According to r2SCAN, YCu4ZnGa2 (R-3m) has a shear modulus of 36.8 GPa, a Young's modulus of 98.9 GPa, a Poisson ratio of 0.34, a density of 7.48 g/cm³, a hydrostatic bulk modulus of 103 GPa and a universal anisotropy index of 2.1. According to r2SCAN, TiRu5Si4 (P4/mmm) has a shear modulus of 110 GPa, a Young's modulus of 290 GPa, a Poisson ratio of 0.32, a density of 8.66 g/cm³, a hydrostatic bulk modulus of 269 GPa and a universal anisotropy index of 0.58. According to r²SCAN+rVV10, C8H13NO5S (Cmc21) has a shear modulus of 5.5 GPa, a Young's modulus of 14.4 GPa, a Poisson ratio of 0.32, a density of 1.57 g/cm³, a hydrostatic bulk modulus of 13.4 GPa and a universal anisotropy index of 9.4. At the r2SCAN level, Hf3Ta2Ga3 (P63/mcm) shows a shear modulus of 98.7 GPa, a Young's modulus of 244 GPa, a Poisson ratio of 0.24, a density of 12.6 g/cm³, a hydrostatic bulk modulus of 155 GPa and a universal anisotropy index of 0.12.